Simulation summary

Compound, Space group, Method, Result
Mg2VN3, Cmc21, r2SCAN, bulk elastic modulus 136 GPa
Mg2Cu3Si, P63/mmc, "phonons alone in PBEsol, at 300 K", electron MFP at 300 K 22.0 nm
MnTi2S6, P-3m1, HSE06 with independent particles, HSE06 high-frequency dielectric constant in the independent-particle approximation 11.20; HSE06 absorption coefficient at 193 nm 118.84 per μm
LiMgAg3, P21/m, r2SCAN, "signed spin polarisation of the current (majority +, minority −) 0.00 %; lowest plasma frequency ωp along any direction 6.48 eV; maximum plasma frequency over all directions 7.55 eV; ρ0λ 11.2 10⁻¹⁶ Ω m²; ρλ figure of merit along the optimum axis 9.9 10⁻¹⁶ Ω m²; ρ × λ (worst-case axis) 13.0 10⁻¹⁶ Ω m²"
NaZn2GaTe4, I-42m, "HSE06 with independent particles, at long wavelengths", zero-frequency IPA birefringence from the HSE06 band structure 0.002; independent-particle refractive index n(λ → ∞) from the HSE06 band structure 2.57
CuSbAs2, Pmn21, "phonons alone in r²SCAN, at 300 K", mean free path of conduction electrons at 300 K with the r2SCAN meta-GGA 33.4 nm
Lu2Mo3O12, Pbcn, HSE06, magnetic moment 0.00 μ_B/atom
LuO(OH), P21/m, HSE06, calculated Eg^dir 5.58 eV; D_calc 8.25 g/cc; energy relative to the most stable decomposition products -2 meV per atom